Computed values

Task: estimate the r²SCAN+rVV10 result for a surface Ir atom (bonded to 9 Ir, and to C of the adsorbate; 1.1 Å below the adsorbate-free surface's top heavy atom) beside intact adsorbed (1,3-cyclohexadiene)(methylcyclopentadienyl)iridium on Ir(111)-(2×2) with 0.25 ML of O in fcc sites (θ = 0.98 nm⁻²).
Answer: shortest bond length Ir-Ir 2.72 Å, longest bond length Ir-Ir 2.78 Å and bond length Ir-C (to the adsorbate) 2.11 Å